First-principles data

Formula  Symmetry  Functional  Mean Cr–neighbor distance (12 nearest neighbors) [Å]
Cr5 Ir4  I4/mmm  r2SCAN meta-GGA  2.624